Simulation summary

* RhO(hfac)(a) → RhO(a) + hfac(a) on the rhodium (211) surface, hfac: hexafluoroacetylacetonate: harmonic transition-state theory on rev-vdW-DF2 (remark: this method missed its lab check on barriers; the barrier may be too low, as DFT didn't follow the whole path; the saddle is mainly another motion than the bond's breaking) log10 of the forward rate constant in s⁻¹ (200 °C) 6.3, log10 of the forward rate constant in s⁻¹ (300 °C) 7.6, log10 of the forward rate constant in s⁻¹ (400 °C) 8.5, log10 of the backward rate constant in s⁻¹ (300 °C, per site at unit coverages) 6.6
* reaction Ir(MeCp)(chd)* → Ir(cyclo[C(CH2)CHCHCHCH])(chd)* + H* on Ir(111) precovered with 3.7 NH per nm², 1.61 nm² cell, chd: 1,3-cyclohexadiene: harmonic transition-state theory on rev-vdW-DF2 (remark: this method missed its lab check on clean surfaces' barriers; the search may have missed a lower arrangement of the layer; may be too fast, as any rise to the separated fragments isn't counted) log10 of the forward rate constant in s⁻¹ (200 °C) 2.2, log10 of the forward rate constant in s⁻¹ (300 °C) 4.0, log10 of the forward rate constant in s⁻¹ (400 °C) 5.3
* surface reaction (CH3)3CNH2_ads → CH3C(CH2)(CH3)NH2_ads + H_ads on Mo(110) with 3.6 × 10¹⁴ cm⁻² of preadsorbed PF3, slab area 1.12 × 10⁻¹⁴ cm² per cell: harmonic transition-state theory on RPBE//rev-vdW-DF2 (remark: may be too fast, as any rise to the separated fragments isn't counted) log10 of the forward rate constant in s⁻¹ (200 °C) 5.4, log10 of the forward rate constant in s⁻¹ (300 °C) 6.7, log10 of the forward rate constant in s⁻¹ (400 °C) 7.6
* reaction Ni(acac)* → Ni(CH3C(O)CHC(CH2)O)* + H* on Si-terminated NiSi2(111), acac: acetylacetonate: harmonic transition-state theory on rev-vdW-DF2 (remark: this method missed its lab check on barriers; the barrier may be far too high, as the path may not begin at the reactant's lowest pose) log10 of the forward rate constant in s⁻¹ (200 °C) 1.0, log10 of the forward rate constant in s⁻¹ (300 °C) 3.2, log10 of the forward rate constant in s⁻¹ (400 °C) 4.6, log10 of the backward rate constant in s⁻¹ (300 °C, per site at unit coverages) 2.1
* the reaction SiF* + H* → HF* + Si* on Ru(0001): harmonic transition-state theory on rev-vdW-DF2 (remark: this method missed its lab check on barriers) log10 of the forward rate constant in s⁻¹ (200 °C, per site at unit coverages) -11.4, log10 of the forward rate constant in s⁻¹ (300 °C, per site at unit coverages) -7.1, log10 of the forward rate constant in s⁻¹ (400 °C, per site at unit coverages) -4.0, log10 of the backward rate constant in s⁻¹ (300 °C, per site at unit coverages) 10.0
* SiH2I2* → SiHI2* + H* on the Si-terminated TaSi2(10-12) surface: harmonic transition-state theory on RPBE//rev-vdW-DF2 (remark: it probably has a faster way to split; no saddle was found on the path) log10 of the forward rate constant in s⁻¹ (200 °C) 13.0, log10 of the forward rate constant in s⁻¹ (300 °C) 13.1, log10 of the forward rate constant in s⁻¹ (400 °C) 13.1, log10 of the backward rate constant in s⁻¹ (300 °C, per site at unit coverages) 8.6, log10 of the reaction probability per collision from the gas (300 °C) -4.6
* fragmentation of surface-bound CCHCHCHCC into surface-bound CHCHCHCC and a carbon adatom on the (001) face of beta-Mo2N terminated by molybdenum and nitrogen: harmonic transition-state theory on optB88-vdW//rev-vdW-DF2 (remark: the same calculation in rev-vdW-DF2 missed its lab check on barriers) log10 of the forward rate constant in s⁻¹ (200 °C) 2.8, log10 of the forward rate constant in s⁻¹ (300 °C) 4.4, log10 of the forward rate constant in s⁻¹ (400 °C) 5.6, log10 of the backward rate constant in s⁻¹ (300 °C, per site at unit coverages) -0.8
* SiH2N(C(CH3)(NCH3))(CH3)* → SiHN(C(CH3)(NCH3))(CH3)* + H* on the Si-terminated IrSi(011) surface (b < a < c): harmonic transition-state theory on optB88-vdW//rev-vdW-DF2 (remark: the same calculation in rev-vdW-DF2 missed its lab check on barriers; the saddle has no imaginary mode on a rigid slab; the barrier may be too low, as DFT didn't follow the whole path) log10 of the forward rate constant in s⁻¹ (200 °C) 10.2, log10 of the forward rate constant in s⁻¹ (300 °C) 10.8, log10 of the forward rate constant in s⁻¹ (400 °C) 11.2, log10 of the backward rate constant in s⁻¹ (300 °C, per site at unit coverages) 6.8
* scission of surface-bound CH3NCH into surface-bound CH3N and CH on the Al/Sc termination of Al3Sc(111): harmonic transition-state theory on r2SCAN+rVV10//rev-vdW-DF2 (remark: the same calculation in rev-vdW-DF2 missed its lab check on barriers) log10 of the forward rate constant in s⁻¹ (200 °C) 5.6, log10 of the forward rate constant in s⁻¹ (300 °C) 6.9, log10 of the forward rate constant in s⁻¹ (400 °C) 7.8, log10 of the backward rate constant in s⁻¹ (300 °C, per site at unit coverages) -0.7
* the reaction Zr(MeCp)* → Zr(cyclo[C(CH2)CHCHCHCH])* + H* on Si-terminated ZrSi2(021) (axes c < a < b): harmonic transition-state theory on rev-vdW-DF2 (remark: this method missed its lab check on barriers; the barrier may be too low, as DFT didn't follow the whole path) log10 of the forward rate constant in s⁻¹ (200 °C) 1.3, log10 of the forward rate constant in s⁻¹ (300 °C) 3.3, log10 of the forward rate constant in s⁻¹ (400 °C) 4.7, log10 of the backward rate constant in s⁻¹ (300 °C, per site at unit coverages) 2.5
* the reaction cyclo[C(CH2CH3)(SiH3)CHCHCHCH]* → (EtCp)* + SiH3* on Ni-terminated δ-Ni2Si(100) (axes b < a < c): harmonic transition-state theory on r2SCAN+rVV10//rev-vdW-DF2 (remark: the same calculation in rev-vdW-DF2 missed its lab check on barriers; it probably has a faster way to split) log10 of the forward rate constant in s⁻¹ (200 °C) 1.6, log10 of the forward rate constant in s⁻¹ (300 °C) 3.9, log10 of the forward rate constant in s⁻¹ (400 °C) 5.4, log10 of the backward rate constant in s⁻¹ (300 °C, per site at unit coverages) -3.9, log10 of the reaction probability per collision from the gas (300 °C) 0.0
* CHOH* → COH* + H* on the Al-terminated θ-CuAl2(001) surface: harmonic transition-state theory on optB88-vdW//rev-vdW-DF2 (remark: the same calculation in rev-vdW-DF2 missed its lab check on barriers) log10 of the forward rate constant in s⁻¹ (200 °C) -3.4, log10 of the forward rate constant in s⁻¹ (300 °C) -0.4, log10 of the forward rate constant in s⁻¹ (400 °C) 1.8, log10 of the backward rate constant in s⁻¹ (300 °C, per site at unit coverages) 6.0
* dissociation of adsorbed SiI3OH into adsorbed SiI3 and OH on the Si-terminated (112) surface of tetragonal MoSi2: harmonic transition-state theory on r2SCAN+rVV10//rev-vdW-DF2 (remark: the same calculation in rev-vdW-DF2 missed its lab check on barriers; only an estimate, as no saddle converged; further bonds break past the saddle) log10 of the forward rate constant in s⁻¹ (200 °C) 9.3, log10 of the forward rate constant in s⁻¹ (300 °C) 10.0, log10 of the forward rate constant in s⁻¹ (400 °C) 10.5, log10 of the backward rate constant in s⁻¹ (300 °C, per site at unit coverages) -2.0, log10 of the reaction probability per collision from the gas (300 °C) -0.8
* reaction Ni(iPr-amd)2* → Ni(CH3CH(CH3)NC(CH3)NC(CH3)CH3)(iPr-amd)* + H* on Al/Ni-terminated NiAl(110) precovered with 0.6 iPr-amd per nm², 1.64 nm² cell, iPr-amd: N,N'-diisopropylacetamidinate: harmonic transition-state theory on RPBE//rev-vdW-DF2 (remark: may be too fast, as any rise to the separated fragments isn't counted; the reactant is unbound in this method, so this means little) log10 of the forward rate constant in s⁻¹ (200 °C) -4.5, log10 of the forward rate constant in s⁻¹ (300 °C) -1.6, log10 of the forward rate constant in s⁻¹ (400 °C) 0.5
* formation of N(CH3)2* and SiF* from SiFN(CH3)2* on (021)-oriented C49-TiSi2 with silicon termination (axis convention a < c < b): harmonic transition-state theory on optB88-vdW//rev-vdW-DF2 (remark: the same calculation in rev-vdW-DF2 missed its lab check on barriers) log10 of the forward rate constant in s⁻¹ (200 °C) 10.6, log10 of the forward rate constant in s⁻¹ (300 °C) 11.1, log10 of the forward rate constant in s⁻¹ (400 °C) 11.4, log10 of the backward rate constant in s⁻¹ (300 °C, per site at unit coverages) 8.0
* reaction iPr-amd* → CH3CH(CH2)NC(CH3)NCH(CH3)CH3* + H* on Co(0001), iPr-amd: N,N'-diisopropylacetamidinate: harmonic transition-state theory on rev-vdW-DF2 (remark: this method missed its lab check on barriers) log10 of the forward rate constant in s⁻¹ (200 °C) 5.5, log10 of the forward rate constant in s⁻¹ (300 °C) 6.6, log10 of the forward rate constant in s⁻¹ (400 °C) 7.4, log10 of the backward rate constant in s⁻¹ (300 °C, per site at unit coverages) 4.7